Crystal  Space group  Theory  Result  experiment
K2CaZnF6  Fm-3m  r²SCAN  density 3.28 g/cm³; energy above competing phases 20 meV/atom; cohesive energy 4.32 eV/atom  -
GdSc₄N₅  C2/m  r²SCAN  density 5.54 g/cm³; energy above competing phases 60 meV/atom; cohesive energy 6.45 eV/atom  -
Y(OH)₃  Pmn2₁  r2SCAN+rVV10  density 3.63 g/cm³; cohesive energy 4.95 eV/atom  Y(OH)3 (hexagonal, P63/m): density 3.81 g/cm³
CsNdTe₂  R3̄m  PBE  density 5.21 g/cm³  -
Sr₂FeCrO₆  P1  r2SCAN+U  density 5.45 g/cm³; energy above competing phases 67 meV/atom  -
half-Heusler NbIrSn  -  r²SCAN  density 11.24 g/cm³; energy above competing phases -242 meV/atom; cohesive energy 6.26 eV/atom  -
NaErO₂  C2/c  PBE  density 6.80 g/cm³; energy above competing phases -115 meV/atom  -
TiCl₃  C2/m  PBE  density 2.31 g/cm³; energy above competing phases 27 meV/atom; cohesive energy 4.04 eV/atom  TiCl3 (hexagonal): density 2.64 g/cm³ (298 K); TiCl3 (phase not stated): cohesive energy 3.93 eV per atom (heats of formation)
TlAuI₃  P2₁/c  r2SCAN+rVV10  density 7.08 g/cm³; energy above competing phases -26 meV/atom; cohesive energy 2.45 eV/atom  -
Cu4Hf3O8  R-3m  r²SCAN  density 7.30 g/cm³; energy above competing phases 191 meV/atom; cohesive energy 6.12 eV/atom  -
TbMn₆GaGe₅  P6̄m2  r²SCAN  density 7.67 g/cm³; energy above competing phases 43 meV/atom; states at Fermi level 0.55 per eV per atom  -
B2 KCl  -  r²SCAN  density 2.31 g/cm³; energy above competing phases 49 meV/atom; cohesive energy 3.26 eV/atom  KCl (Fm-3m): cohesive energy 647.67 kJ/mol (enthalpy of atomisation at 298.15 K); KCl (cubic, Fm-3m): density 1.98 g/cm³ (298 K)
CuPdF6  P-1  r²SCAN  density 4.96 g/cm³; energy above competing phases -51 meV/atom; cohesive energy 3.27 eV/atom  -
Lu₆PtI₁₀  P1̄  r2SCAN+rVV10  density 6.97 g/cm³; energy above competing phases -6 meV/atom; cohesive energy 4.23 eV/atom  -
Sr4Sn3VO12  P21/c  r2SCAN+U  density 6.14 g/cm³; energy above competing phases 34 meV/atom  -
Na₂MnP  Cmcm  r²SCAN  density 2.55 g/cm³; energy above competing phases 196 meV/atom; cohesive energy 2.53 eV/atom; states at Fermi level 0.29 per eV per atom  -